Calculated properties

Within PBEsol on HSE06 geometries, a Cd-for-Al substitution in wurtzite aluminium nitride [P63mc, hexagonal] (charge +1, spin 1, about C1 symmetry, nucleus: N with 3 Al at 1.89 to 1.92 Å and 1 Cd at 2.20 Å, with the most spin, mean of 2 alike) is found to have an isotropic ¹⁴N hyperfine coupling a of 4.37 MHz, an axial ¹⁴N hyperfine coupling b (A∥ = a + 2b) of 8.59 MHz, a quadrupole coupling eQVzz/h of ¹⁴N of 3.61 MHz and a net spin on the atom (in its Voronoi cell) of 0.389 electrons.